Calculated properties

β-phase Si₃N₄ (0001) surface with areal densities of 6.0 NH₂/nm² and 6.0 NH/nm², band of the umbrella of CH3 bonded to O (2 modes per cell) at the reacting site after the step N-H* + Si(nPr)(OMe)3 → N-Si(nPr)(OMe)2* + MeOH, 1.5 nm² surface cell
functional: rev-vdW-DF2
remark: such values missed their lab check in r2SCAN+rVV10; the product may have lower forms
mean harmonic wavenumber weighted by IR intensity: 1426 cm⁻¹

orthorhombic antipolar HfO₂ (space group No. 61, Pbca) containing gadolinium on 12.5% of its cation sites and charge-balancing oxygen vacancies on 3.12% of its O sites, Hf₂₈Gd₄O₆₂ SQS supercell, one configuration, matched to the polar phase's (111) plane at -2% biaxial strain, own lowest-energy orientation
functional: r2SCAN+rVV10
remark: not checked against measurements; 4f levels left out
calculated bandgap (counting any defect levels): 4.5 eV

amorphous indium gallium zinc oxide with an atomic ratio of In:Ga:Zn = 5:1:6, O atom (bonded to 1 In, 1 Ga and 1 Zn; to 1 In, 1 Ga and 2 Zn without the defect; 1.94 Å from the defect) at an O vacancy holding one H (charge +1; as H on metal; the missing O was bonded to 2 In and 2 Zn; nearest metals Zn at 2.0 Å, In at 2.1 Å, In at 2.1 Å, Ga at 3.7 Å and Ga at 3.7 Å)
functional: HSE06 on r2SCAN geometries
remark: such values missed their lab check; a learned potential made the glass; includes a lasting rearrangement of the glass
¹⁷O quadrupolar coupling constant C_Q: 3.52 MHz

baddeleyite (ZrO₂), F interstitial paired with La substituting for Zr (Fᵢ–La_Zr), charge -2, atom: O with 3 Zr at 2.01 to 2.89 Å, 1 La at 2.37 Å, 1 F at 2.40 Å and 1 O at 2.41 Å, 2.4 Å from the defect
functional: HSE06 ΔSCF on r2SCAN geometries
remark: such values missed their lab check
O 1s core-level shift relative to the same site in the perfect crystal: -0.99 eV
O 1s BE shift referenced to the mean over O sites in the pristine host: -1.24 eV